With r2SCAN, we obtain for Fe2BeSi (space group I4/mmm, tetragonal) a ΔH_f of -0.17 eV per atom.
Calculations on Sr2Pd10H (space group Cmm2, orthorhombic) with r2SCAN yield a calculated energy band gap of 0.00 eV.
Calculations on the (2 0 -1) surface of CsBi5S8 (space group C2/m, monoclinic) with r2SCAN yield a surface energy per unit area of 0.18 J/m^2.
With r2SCAN, we obtain for NaGdI4 (space group P2/c, monoclinic) a mass per unit volume of 4.54 g/cm3, a signed distance to the hull of all other phases (positive above) of 29 meV/atom and an E_coh of 3.24 eV per atom.
With r2SCAN, we obtain for the (1 0 1) surface of Hf2Co2Zn (space group Immm, orthorhombic) a surface energy per unit area of 2.21 J/m^2.
With r2SCAN, we obtain for MgZnSn2As4 (space group I-4, tetragonal) a mass per unit volume of 4.92 g/cm3, a signed distance to the hull of all other phases (positive above) of 7 meV/atom and an E_coh of 2.96 eV per atom.
Calculations on the (203) surface of C6H5N3 (space group P21/m) with r2SCAN yield a surface energy per unit area of 0.04 J/m^2.
Calculations on ZnMnSi2O6 (space group P21/c, monoclinic) with r2SCAN+U (remark: the magnetic order is undecided) yield a maximum local moment m_max of 4.15 μB, a saturation magnetization of 0.00 T and a min(E_non-FM) − E_FM of -1 meV per magnetic atom.